crystal  system  theory  remark  result
fluorinated β-Ga$_2$O$_3$(010), θ(F) = 11.6 nm⁻²  reaction Ga(tfac)2* + F* → Ga vacancy + GaF(tfac)2(g) (tfac = trifluoroacetylacetonate) at a top Ga atom (originally bonded to 3 F and 2 O), 1.37 nm² surface cell  RPBE//r²SCAN+rVV10  not checked against measurements; a state may be metastable; the surface is metastable, as it has a lower form  E$_{des}$ of the etch product -0.16 eV
the reaction cyclo[C(CHCH2)CHCHCHCHCH]* + O* → cyclo[C(CHCH)CHCHCHCHCH]* + OH* on Ru(0001)  -  harmonic transition-state theory on rev-vdW-DF2  this method missed its lab check on barriers  base-10 logarithm of the per-site forward rate constant in s⁻¹ at 200 °C and unit coverages -1.7; base-10 logarithm of the per-site forward rate constant in s⁻¹ at 300 °C and unit coverages 0.9; base-10 logarithm of the per-site forward rate constant in s⁻¹ at 400 °C and unit coverages 2.7; base-10 logarithm of the per-site reverse rate constant in s⁻¹ at 300 °C and unit coverages 4.8
bare W(110) slab  MoCl5 adsorbed on a full inhibitor layer of thiophene (bound by thiophene → C4H4S*; 2.7 per nm²), 1.48 nm² supercell  r²SCAN+rVV10  not checked against measurements; the adsorbed precursor is ionized, so this holds only at about one per cell  adsorption energy of the intact molecule, negative when bound -1.93 eV
CH$_3$CCH* on Cu(111)  -  optB88-vdW//rev-vdW-DF2  the same calculation in rev-vdW-DF2 missed its lab check on binding energies  Gibbs free energy change on adsorption (harmonic) at 200 °C and 10 Pa -0.01 eV; Gibbs free energy change on adsorption (harmonic) at 300 °C and 10 Pa 0.24 eV; Gibbs free energy change on adsorption (harmonic) at 400 °C and 10 Pa 0.49 eV
gaseous CH3CHOC(O)CH3  -  ωB97M-V//ωB97X-D3(BJ)  not checked against measurements  IP_ad 6.57 eV
the gas-phase ion-pair formation e⁻ + BCl3(py) → BCl2(py)⁺ + Cl⁻ + e⁻  py: pyridine  r²SCAN-D4//ωB97X-D3(BJ)  not checked against measurements  thermodynamic energy threshold E$_{thr}$ at 0 K 6.16 eV
outward diffusion of B at the Si-terminated CoSi2(111) surface  2.0 B atoms/nm², from its most stable site up to 2.58 Å deep to that on the surface  r²SCAN+rVV10 on rescaled rev-vdW-DF2 geometries  not checked against measurements; the thin clean slab is slightly more stable with its upper planes slid; metastable, as a structure with a displaced host atom lies over 1 eV lower  energy barrier for the entire pathway, neglecting zero-point vibrational energy 0.45 eV
cubic diamond (carbon)  Pt substitutional (PtC), defect charge +2, conc. 1E20 cm-3, temp. 300 K, relaxation-time approx., w/o free-carrier scattering  r²SCAN + T-matrix and Boltzmann transport  this method missed its lab check on dopants that give free carriers  phonon frequency at 50% cumulative lattice thermal conductivity 14 THz; phonon mean free path (MFP) at which cumulative κ reaches 50% of the total 150 nm